First-principles data

[ωB97X-D3(BJ)] gas-phase formation of TiH4 and SiH3I from TiH3I and SiH4 via ligand exchange: ΔS of reaction at 1 bar and 298 K = -2.4 J/(mol K), ΔZPE_rxn = -3.9 kJ/mol
[RPBE ΔSCF on r²SCAN+rVV10 geometries] bare Re(0001), N atom (in C2H6N; bonded to 2 C, and to 2 Re of the surface) of the adsorbed product of the step SiMe3(NMe2) → SiMe3* + NMe2*, coverage 0.95 per nm² (remark: its lab check passed, but had no case like this; the product may have lower forms): N 1s core-level binding energy (CLBE, Fermi-level reference, aligned to one measured peak) = 398.57 eV
[BEEF-vdW on rescaled rev-vdW-DF2 geometries] atomic Cl on the Si/Ti-terminated C54-TiSi2(131) surface, a < b < c convention, 1.4 Cl nm⁻², ground-state site (remark: the same calculation in rev-vdW-DF2 missed its lab check on pure metals): E_ads of Cl vs. HCl(g) − ½ H2(g), negative if exothermic = -1.93 eV
[HSE06-D3(BJ)//r²SCAN+rVV10] SiO2(101) (α-cristobalite, 4.9 single silanols/nm²), reaction O-H* + BCl3 + pyridine → O-BCl2* + pyridine·HCl (first ligand exchange), in-plane supercell area of 1.63 nm² (remark: not checked against measurements): E_ads of both molecules co-adsorbed before reaction, negative when bound = -2.38 eV, energy of reaction ΔEr (reactants and products both separated) = -1.19 eV, ΔE (separated reactants → adsorbed products, before desorption) = -2.65 eV, energy of desorption of the volatile reaction product = 1.47 eV
[ωB97M-V/C-PCM//B3LYP-D4] Si–O bond scission in Si(OSiH3)2F-OSiH3, a molecular model of SiO2, via acidic hydrolysis with H3O⁺ in water, 3 additional explicit H₂O, etchant at 1 mol L⁻¹, associative reaction path (remark: this method missed its lab check; probably too high, as the hydronium must stay beside the bond): log10(k_Eyring/s⁻¹) per bond at 25 °C with 1 mol/L etchant = -5.9
[r²SCAN with HSE06 band edges] Si2CN4 (space group Aea2), Cr on C's site (remark: less sure for a partly filled d or f shell; an unsure finite-size correction; the carriers may be the host's own; a charge may not be stable; the host's gap may be too narrow; this method missed its lab check): (-3/-2) level relative to the valence band maximum = 5.20 eV, (-3/-2) level's depth below the conduction band minimum = 0.57 eV
[harmonic transition-state theory on optB88-vdW//rev-vdW-DF2] surface reaction Mo(CH2CHCHCH2)2_ads → Mo(CH2CHCHCH2)(CH2CHCHCH)_ads + H_ads on single-crystal Mo(110) (remark: the same calculation in rev-vdW-DF2 missed its lab check on barriers): log10(k1/s⁻¹), forward step, T = 200 °C = 8.0, log10(k1/s⁻¹), forward step, T = 300 °C = 8.9, log10(k1/s⁻¹), forward step, T = 400 °C = 9.6, log10 of the site-normalized backward rate constant in s⁻¹ at unit coverages, 300 °C = 5.1
[DD-PBE0 on HSE06 geometries] AlN, Ti–H defect pair (Ti_Al–H_i), charge +1, spin 1/2, about Cs symmetry, nucleus: N with 3 Al at 1.88 to 1.89 Å and 1 Ti at 2.07 Å, 2.07 Å from the atom with the most spin (remark: this charge is never the stable one): ¹⁴N isotropic hyperfine coupling constant = -3.09 MHz, nitrogen-14 anisotropic hyperfine parameter (A∥ − a)/2 = 1.47 MHz, CQ(¹⁴N) = 0.25 MHz, local spin population from Voronoi analysis = 0.029 electrons